Relaxed structures from a DFT study of Fe on In's site at the In core of the 90° Shockley partial in InP (F-43m)

They can include metastable forms and reference structures, such as a clean host or a free molecule. Learned potentials proposed many of the starting structures, and made any amorphous part.

The defect in the dipole's cell (FeIn287P288, charge +3, net moment 4 μB), relaxed in r2SCAN:
576
Lattice="20.4103 -20.5032 0.021 22.9027 20.5032 -0.0398 0 0 16.707" pbc="T T T"
P 11.416 -10.683 0.02
P 21.136 -7.267 0.003
P 28.303 -7.254 0.002
In 8.977 -6.368 0.011
In 23.545 -6.401 0
In 30.703 -6.418 0.024
P 30.783 -3.856 0.009
P 37.702 -3.923 -0.003
P 8.914 -3.786 0.008
P 23.688 -3.84 -0.005
In 3.989 -2.99 0.003
P 3.643 -0.437 0.013
In 8.442 0.486 0.002
In 15.009 0.67 -0.006
P 36.886 2.933 -0.012
P 22.048 2.986 -0.014
In 17.36 3.906 -0.005
In 24.476 3.866 -0.015
P 17.416 6.439 0.005
P 24.591 6.42 -0.008
P 31.879 6.352 0.036
In 34.305 7.234 -0.01
In 12.664 7.293 -0.011
In 19.824 7.28 -0.005
In 27.017 7.266 -0.003
P 12.655 9.82 -0.005
P 19.837 9.828 0.003
P 27.057 9.83 -0.009
In 15.052 10.648 0.035
In 22.237 10.692 -0.011
In 29.478 10.684 0.004
P 22.192 13.251 -0.018
P 29.463 13.258 -0.018
In 17.4 14.035 -0.005
In 24.597 14.103 -0.025
In 31.864 3.772 0.11
P 15.012 13.19 0.089
In 33.188 -3.081 0.288
P 33.938 -0.611 0.9
P 36.014 -0.626 1.737
In 12.666 -6.36 2.045
P 12.737 -3.769 1.975
P 30.04 -0.495 2.006
In 25.364 0.445 1.989
In 40.881 0.448 2.019
In 11.539 0.663 2.022
In 6.756 3.921 2.05
In 9.053 7.32 2.047
In 23.24 17.51 2.039
P 22.89 20.061 2.007
P 17.642 -17.508 2.08
In 20.051 -16.65 2.081
P 19.92 -14.097 2.087
P 27.086 -14.047 2.068
In 15.03 -13.276 2.095
In 22.322 -13.241 2.085
P 15.035 -10.693 2.092
P 22.288 -10.686 2.086
P 29.449 -10.653 2.082
In 31.86 -9.874 2.096
In 10.209 -9.793 2.112
In 17.462 -9.835 2.095
In 24.684 -9.819 2.087
P 17.513 -7.262 2.1
P 24.72 -7.265 2.086
P 31.847 -7.343 2.095
P 10.225 -7.201 2.102
In 19.943 -6.414 2.092
In 27.117 -6.413 2.085
P 27.222 -3.858 2.076
P 5.253 -3.813 2.1
P 20.088 -3.849 2.094
In 36.52 -3.138 2.099
In 15.237 -3 2.058
In 22.518 -2.975 2.079
In 29.619 -3.035 2.093
In 7.67 -2.918 2.12
P 15.733 -0.449 2.104
P 22.91 -0.431 2.053
In 4.865 0.441 2.091
In 18.203 0.436 2.088
P 4.414 2.975 2.063
P 18.468 2.983 2.082
P 25.691 2.99 2.06
P 11.378 3.152 2.081
In 35.548 3.711 2.075
In 28.153 3.819 2.069
In 20.886 3.856 2.077
In 13.79 3.951 2.136
P 35.509 6.308 2.065
P 20.992 6.41 2.085
P 28.233 6.386 2.078
P 13.832 6.474 2.093
In 30.67 7.225 2.128
In 16.244 7.275 2.104
In 23.4 7.281 2.081
P 16.245 9.813 2.118
P 23.436 9.839 2.08
P 30.7 9.808 2.092
In 18.64 10.668 2.093
In 25.849 10.696 2.078
P 18.592 13.218 2.092
P 25.823 13.261 2.067
In 20.98 14.088 2.072
In 28.239 14.121 2.072
P 20.853 16.645 2.051
In 34.23 -6.526 2.224
P 7.361 -0.356 2.161
P 33.032 2.88 2.248
P 34.17 -3.991 2.411
In 32.348 0.414 2.646
P 39.592 -0.435 4.039
In 28.813 0.426 4.038
In 37.103 0.426 3.983
In 11.595 -3.001 4.134
P 12.364 -0.514 4.061
P 3.586 -0.445 4.117
P 26.419 -0.438 4.13
In 1.166 0.433 4.121
P 36.861 2.968 4.143
In 39.301 3.836 4.122
In 24.488 3.853 4.15
P 10.248 6.543 4.144
P 24.453 16.649 4.132
In 19.65 17.528 4.126
P 21.24 -17.523 4.17
In 23.629 -16.656 4.172
P 16.281 -14.106 4.178
P 23.511 -14.106 4.174
In 18.7 -13.251 4.175
In 25.894 -13.236 4.175
P 11.42 -10.696 4.191
P 18.677 -10.688 4.178
P 25.855 -10.691 4.175
In 13.834 -9.794 4.177
In 21.091 -9.834 4.176
In 28.244 -9.849 4.174
P 21.136 -7.273 4.176
P 28.247 -7.314 4.176
P 13.861 -7.204 4.167
In 30.661 -6.579 4.189
In 16.306 -6.38 4.182
In 23.543 -6.406 4.174
In 9.019 -6.285 4.193
P 30.64 -4.06 4.165
P 37.714 -3.897 4.2
P 16.416 -3.801 4.189
P 23.677 -3.848 4.169
P 9.043 -3.668 4.194
In 3.95 -2.994 4.172
In 18.891 -2.983 4.177
In 26.085 -2.986 4.162
P 19.279 -0.437 4.211
In 21.74 0.437 4.159
P 29.345 2.944 4.181
P 14.935 3.005 4.176
P 22.059 2.984 4.16
P 7.868 3.111 4.156
In 17.338 3.863 4.185
In 10.213 4.029 4.207
P 31.874 6.342 4.24
P 17.408 6.408 4.188
P 24.603 6.414 4.162
In 34.307 7.218 4.16
In 12.656 7.318 4.184
In 19.811 7.264 4.176
In 27.026 7.27 4.163
P 12.646 9.847 4.178
P 19.831 9.814 4.177
P 27.072 9.84 4.161
In 15.057 10.632 4.215
In 22.228 10.682 4.169
In 29.495 10.709 4.172
P 22.182 13.238 4.159
P 29.502 13.294 4.156
In 17.403 14.052 4.186
In 24.584 14.091 4.151
In 14.718 0.471 4.262
In 31.846 3.763 4.331
P 15.033 13.166 4.265
In 8.384 0.602 4.351
In 32.926 -3.116 4.489
P 32.247 -0.63 5.127
In 10.828 0.611 5.744
P 30.166 -0.628 5.946
P 36.137 -0.499 6.13
In 40.838 0.432 6.133
In 29.581 -3.122 6.239
P 6.998 -0.448 6.242
In 25.316 0.458 6.242
P 11.43 3.059 6.198
In 28.114 3.847 6.241
In 9.046 7.329 6.242
In 25.843 10.673 6.25
P 25.801 13.234 6.239
In 20.979 14.096 6.244
In 28.213 14.084 6.237
P 20.844 16.655 6.219
In 23.231 17.519 6.216
P 22.878 20.072 6.166
P 17.612 -17.52 6.256
In 20.027 -16.663 6.258
P 19.908 -14.107 6.266
P 27.08 -14.054 6.278
In 22.312 -13.251 6.266
In 15.074 -13.23 6.269
P 15.052 -10.659 6.266
P 22.28 -10.695 6.267
P 29.446 -10.643 6.269
In 31.855 -9.854 6.291
In 10.212 -9.799 6.278
In 17.477 -9.818 6.264
In 24.677 -9.83 6.265
P 17.521 -7.251 6.261
P 24.707 -7.277 6.265
P 31.848 -7.32 6.299
P 10.228 -7.208 6.274
In 19.949 -6.408 6.263
In 27.107 -6.444 6.27
In 12.665 -6.342 6.281
P 5.201 -3.861 6.253
P 27.187 -3.892 6.262
P 20.088 -3.847 6.259
P 12.735 -3.749 6.303
In 22.517 -2.977 6.257
In 36.515 -3.045 6.272
In 7.601 -2.948 6.257
In 15.234 -2.937 6.307
P 22.889 -0.432 6.258
In 4.627 0.428 6.257
In 18.105 0.436 6.323
P 4.374 2.981 6.252
P 18.481 2.975 6.267
P 25.666 2.999 6.251
In 20.892 3.846 6.255
In 35.645 3.836 6.274
In 6.727 3.908 6.259
In 13.812 3.902 6.271
P 13.836 6.441 6.251
P 20.995 6.402 6.26
P 28.221 6.406 6.259
P 35.56 6.396 6.25
In 30.656 7.248 6.304
In 16.237 7.269 6.281
In 23.402 7.267 6.251
P 16.245 9.81 6.3
P 23.431 9.825 6.254
P 30.695 9.822 6.267
In 18.641 10.659 6.266
P 18.599 13.207 6.264
In 34.242 -6.516 6.368
P 15.64 -0.393 6.444
P 33.221 2.938 6.428
P 34.196 -3.975 6.483
In 33.852 0.463 6.816
P 10.528 -0.46 8.058
P 26.619 -0.429 8.25
In 29.115 0.436 8.186
In 37.378 0.401 8.165
P 8.853 -3.843 8.346
P 23.687 -3.839 8.345
In 3.959 -3.003 8.346
In 26.095 -2.958 8.342
In 11.262 -2.931 8.282
P 39.773 -0.451 8.274
In 1.112 0.425 8.337
In 8.153 0.419 8.314
In 21.719 0.439 8.345
P 36.887 2.931 8.343
P 7.935 2.984 8.305
P 29.381 2.975 8.308
In 39.301 3.846 8.321
In 10.27 3.947 8.273
In 24.477 3.861 8.342
P 24.589 6.415 8.347
P 10.251 6.477 8.306
In 34.306 7.233 8.343
In 12.652 7.288 8.331
In 19.833 7.287 8.35
P 12.65 9.818 8.342
P 27.047 9.816 8.344
In 22.237 10.692 8.342
P 22.183 13.248 8.335
P 29.437 13.227 8.332
In 17.4 14.036 8.348
In 24.586 14.094 8.326
P 24.455 16.652 8.307
In 19.65 17.496 8.318
P 21.225 -17.525 8.354
In 23.611 -16.652 8.357
P 16.284 -14.098 8.361
P 23.514 -14.098 8.359
In 18.703 -13.245 8.357
In 25.892 -13.2 8.357
P 11.417 -10.684 8.372
P 18.677 -10.682 8.354
P 25.876 -10.654 8.358
In 13.837 -9.807 8.363
In 21.09 -9.829 8.354
In 28.274 -9.804 8.362
P 21.137 -7.267 8.352
P 28.303 -7.255 8.361
P 13.883 -7.226 8.357
In 8.946 -6.405 8.36
In 16.326 -6.403 8.358
In 23.545 -6.4 8.353
In 30.704 -6.419 8.377
P 30.784 -3.856 8.362
P 37.703 -3.922 8.351
P 16.462 -3.84 8.361
In 18.913 -2.993 8.357
P 3.544 -0.458 8.377
P 19.295 -0.451 8.38
P 22.052 2.983 8.35
P 14.997 3.095 8.35
In 17.375 3.909 8.355
P 17.438 6.446 8.362
P 31.879 6.35 8.389
In 27.013 7.255 8.351
P 19.84 9.834 8.357
In 15.047 10.648 8.387
In 29.468 10.661 8.357
P 15.011 13.191 8.442
In 31.863 3.771 8.462
In 33.19 -3.081 8.641
In 14.512 0.591 8.569
P 33.942 -0.611 9.252
In 11.989 0.647 9.804
P 36.017 -0.627 10.091
P 12.715 -3.678 10.336
In 25.38 0.446 10.339
P 11.439 3.092 10.339
P 17.637 -17.511 10.441
In 20.044 -16.65 10.447
P 19.917 -14.098 10.445
P 27.094 -14.072 10.431
In 15.029 -13.278 10.45
In 22.317 -13.24 10.445
P 15.036 -10.696 10.449
P 22.287 -10.685 10.442
P 29.451 -10.677 10.441
In 31.856 -9.878 10.443
In 17.463 -9.84 10.445
In 24.682 -9.818 10.445
P 17.519 -7.271 10.447
P 24.719 -7.264 10.44
P 31.846 -7.347 10.448
P 10.232 -7.199 10.444
In 19.946 -6.419 10.443
In 27.117 -6.412 10.442
In 12.657 -6.284 10.409
P 20.095 -3.857 10.444
P 27.222 -3.856 10.429
P 5.212 -3.846 10.446
In 22.521 -2.976 10.432
In 29.62 -3.035 10.445
In 15.248 -2.939 10.424
P 30.04 -0.495 10.356
P 22.935 -0.435 10.401
In 4.734 0.431 10.447
In 40.875 0.445 10.392
P 4.407 2.975 10.42
P 18.478 2.976 10.446
P 25.695 2.991 10.417
In 35.547 3.71 10.429
In 28.156 3.82 10.425
In 6.762 3.892 10.361
In 20.883 3.852 10.44
In 13.797 3.996 10.387
P 35.508 6.308 10.419
P 20.993 6.406 10.44
P 28.236 6.386 10.434
P 13.843 6.514 10.434
In 9.068 7.29 10.4
In 16.253 7.291 10.445
In 23.398 7.275 10.437
P 23.43 9.833 10.434
P 30.703 9.808 10.446
In 18.644 10.676 10.446
In 25.842 10.683 10.431
P 18.593 13.224 10.447
P 25.805 13.245 10.419
In 20.98 14.09 10.428
In 28.219 14.092 10.421
P 20.85 16.646 10.409
In 23.237 17.509 10.399
P 22.884 20.06 10.403
In 10.214 -9.79 10.463
In 36.521 -3.139 10.454
In 7.637 -3.005 10.469
P 7.204 -0.451 10.496
In 18.172 0.43 10.488
In 30.673 7.225 10.482
P 16.25 9.827 10.47
In 34.229 -6.528 10.577
P 15.761 -0.429 10.554
P 33.032 2.881 10.601
P 34.169 -3.992 10.764
In 32.348 0.414 10.998
P 11.828 -0.248 12.337
In 37.098 0.426 12.341
P 39.585 -0.437 12.406
In 28.82 0.428 12.391
P 21.252 -17.523 12.532
In 23.641 -16.655 12.534
P 16.279 -14.11 12.532
P 23.514 -14.107 12.533
In 18.697 -13.252 12.531
In 25.899 -13.243 12.526
P 11.418 -10.692 12.546
P 18.677 -10.692 12.531
P 25.858 -10.697 12.53
In 28.249 -9.857 12.527
In 13.829 -9.784 12.525
In 21.089 -9.836 12.53
P 21.138 -7.276 12.529
P 28.248 -7.321 12.53
P 13.859 -7.191 12.507
In 30.66 -6.582 12.542
In 16.314 -6.397 12.529
In 23.543 -6.405 12.527
In 9.022 -6.306 12.533
P 30.639 -4.062 12.519
P 16.43 -3.83 12.529
P 23.681 -3.848 12.521
P 9.049 -3.697 12.523
In 3.956 -3.008 12.532
In 18.899 -2.998 12.528
In 26.087 -2.982 12.516
In 11.558 -2.828 12.473
P 3.61 -0.453 12.546
P 19.362 -0.463 12.543
P 26.428 -0.436 12.484
In 1.179 0.433 12.514
In 21.795 0.436 12.514
In 14.405 0.473 12.534
P 29.349 2.946 12.536
P 14.877 3.002 12.479
P 22.066 2.986 12.522
P 36.858 2.967 12.499
P 7.954 3.126 12.491
In 17.291 3.843 12.513
In 39.297 3.834 12.481
In 10.35 3.939 12.458
In 24.493 3.856 12.509
P 17.398 6.395 12.533
P 24.604 6.416 12.518
P 10.269 6.473 12.492
In 34.307 7.221 12.514
In 12.653 7.326 12.518
In 19.801 7.256 12.524
In 27.027 7.271 12.518
P 19.828 9.809 12.53
P 27.072 9.839 12.516
P 12.642 9.852 12.53
In 22.226 10.678 12.522
In 29.494 10.706 12.525
P 22.182 13.236 12.515
P 29.499 13.29 12.505
In 17.401 14.052 12.541
In 24.584 14.088 12.508
P 24.456 16.647 12.491
In 19.649 17.527 12.485
P 37.713 -3.898 12.556
In 8.145 0.637 12.559
P 31.875 6.344 12.595
In 15.056 10.632 12.565
P 15.031 13.166 12.619
In 31.847 3.765 12.685
In 32.926 -3.118 12.843
P 32.246 -0.631 13.479
P 30.166 -0.629 14.301
Fe 11.419 0.72 14.403
P 36.129 -0.501 14.484
In 40.84 0.434 14.496
In 13.772 3.937 14.539
P 22.882 20.069 14.541
P 17.618 -17.518 14.611
In 20.033 -16.662 14.616
P 19.908 -14.106 14.621
P 27.102 -14.063 14.622
In 15.071 -13.231 14.62
In 22.311 -13.249 14.621
P 15.051 -10.662 14.609
P 22.279 -10.693 14.621
P 29.455 -10.664 14.617
In 31.857 -9.857 14.647
In 10.215 -9.793 14.634
In 17.478 -9.826 14.618
In 24.675 -9.827 14.614
P 17.527 -7.263 14.611
P 24.706 -7.276 14.617
P 10.231 -7.199 14.627
In 19.953 -6.416 14.617
In 27.107 -6.443 14.62
In 12.661 -6.319 14.609
P 20.099 -3.857 14.611
P 27.186 -3.891 14.615
P 5.236 -3.84 14.613
P 12.72 -3.716 14.606
In 29.581 -3.122 14.593
In 7.664 -3.002 14.592
In 15.232 -3 14.636
In 22.526 -2.98 14.611
In 36.512 -3.046 14.627
P 7.263 -0.442 14.65
P 15.659 -0.442 14.579
P 22.921 -0.438 14.618
In 4.78 0.433 14.625
In 18.158 0.429 14.584
In 25.338 0.46 14.602
P 4.432 2.977 14.597
P 11.416 3.018 14.57
P 18.45 2.976 14.607
P 25.674 3.002 14.607
In 20.876 3.847 14.603
In 35.642 3.837 14.629
In 6.783 3.902 14.624
In 28.12 3.851 14.597
P 20.988 6.402 14.612
P 28.225 6.41 14.615
P 35.557 6.397 14.604
P 13.829 6.463 14.601
In 9.073 7.304 14.578
In 16.237 7.272 14.617
In 23.399 7.27 14.605
P 23.434 9.829 14.608
P 30.698 9.83 14.622
In 18.641 10.658 14.617
In 25.848 10.681 14.604
P 18.6 13.206 14.619
P 25.816 13.246 14.594
In 20.981 14.096 14.6
In 28.231 14.096 14.591
P 20.849 16.655 14.576
In 23.238 17.518 14.576
P 31.847 -7.323 14.655
In 34.24 -6.518 14.722
In 30.659 7.254 14.659
P 16.244 9.811 14.653
P 34.194 -3.977 14.838
P 33.219 2.938 14.782
In 33.847 0.463 15.171
P 10.989 -0.334 16.488
In 29.117 0.435 16.544
In 37.37 0.402 16.516
P 39.762 -0.454 16.624
P 26.623 -0.431 16.615
In 10.287 3.977 16.638
P 21.251 -17.523 16.698
In 23.642 -16.657 16.704
P 16.283 -14.095 16.712
P 23.523 -14.102 16.703
In 18.701 -13.243 16.712
In 25.897 -13.196 16.696
P 18.675 -10.681 16.712
P 25.878 -10.652 16.701
In 13.84 -9.815 16.703
In 21.089 -9.828 16.709
In 28.275 -9.803 16.702
P 13.885 -7.236 16.678
In 16.329 -6.418 16.704
P 16.469 -3.85 16.7
In 18.924 -3 16.701
In 26.096 -2.958 16.697
In 11.345 -2.921 16.652
P 19.295 -0.452 16.686
In 1.178 0.43 16.676
In 21.728 0.44 16.683
P 7.966 3.01 16.693
P 29.382 2.975 16.663
P 14.903 3.151 16.694
In 39.3 3.849 16.672
P 10.264 6.495 16.673
P 24.481 16.663 16.662
In 19.649 17.495 16.67
